Simulation summary

Crystal; Symmetry; Case; Theory; Remark; Isotropic ¹¹⁹Sn hyperfine coupling a [MHz]; Axial ¹¹⁹Sn hyperfine coupling b (A∥ = a + 2b) [MHz]
rutile SnO2; P42/mnm; N on O's site, charge 0, spin 1/2, about C2v symmetry, nucleus: Sn with 5 O at 2.03 to 2.07 Å and 1 N at 2.10 Å, 2.1 Å from the atom with the most spin; PBEsol on HSE06 geometries; the isotropic part lacks core polarization; 304; 7.06